cubic Ge3P4(211) slab (P-43m, no. 215) | r2SCAN (remark: may be polar) | surface energy γ 0.74 J/m²
LiPtO(AsO4) (P-1) | r2SCAN | formation energy from the elements -1.24 eV atom⁻¹
GeSbTe3 (R3m) | r2SCAN | current spin polarisation (positive for majority spin) 0.00 % | minimum plasma frequency over all directions 4.09 eV | largest principal plasma frequency 4.77 eV | product of bulk resistivity and electron mean free path 16.9 10⁻¹⁶ Ω m² | ρλ along the best axis 15.8 10⁻¹⁶ Ω m² | ρλ along the worst axis 19.6 10⁻¹⁶ Ω m²
BeWN2 (P63mc) | r²SCAN+rVV10 | formation energy from the elements -0.97 eV atom⁻¹
cubic Sr3SnS4 (Pm-3m, no. 221) | r2SCAN | mean atomic volume 26.9 Å^3/atom
Mg2InH2 (I4/mmm) | PBEsol | formation energy from the elements -0.13 eV atom⁻¹
Au3TaTe4 (P-43m), temperature: 900, bands: hse06, carriers: electrons, doping: 19 | perturbation theory (r²SCAN) | high-frequency dielectric constant ε_∞ used in the AMSET calculation 9.6
tetragonal La2Bi3Te (P4mm, no. 99) | r²SCAN+rVV10 (remark: the magnetic order is undecided) | maximum magnetic moment on an individual atom 0.17 μ_B | μ_0M_s 0.00 T | abs(P(E_F)) 0.00 % | energetic preference for ferromagnetism over the lowest-lying alternative ordering -19 meV per magnetic atom
orthorhombic PF3 (phosphorus(III) fluoride) (Pna2_1, no. 33) | HSE06 | calculated band-gap energy 7.04 eV
Mg3CdZn4Si6As12S2 (P1), gap: own, wavelength: 589, thickness: 500 | r²SCAN with independent particles and r²SCANh's gap, where absorption reaches 1 per μm (remark: by direct transitions alone, 0.14 eV above the indirect gap) | photon energy at which the absorption coefficient reaches 1 μm⁻¹ 2.53 eV
CdIn4Al2As4Se4 (I-4m2), (001) surface | r²SCAN+rVV10 | surface energy γ 0.79 J/m²
KHfSb (P4/nmm) | r2SCAN | net spin moment 0.00 Bohr magnetons per atom
monoclinic Ba6Gd2Os3O18 (C2/m, no. 12) | r2SCAN (remark: the magnetic order is undecided) | net spin moment 0.00 Bohr magnetons per atom
ScZr4B4C3 (P3m1) | r2SCAN | calculated band-gap energy 0.00 eV
SrMg3SiN4 (P42/m) | r²SCANh | calculated band-gap energy 3.62 eV; vs experiment: SrMg3SiN4 (I41/a): band gap = 3.9 eV (approximate)
BaNiF6 (R-3m), element: F | r²SCAN-L | average ¹⁹F absolute shielding σ_iso 357 ppm | spread in fluorine-19 nuclear shielding constants among sites 0 ppm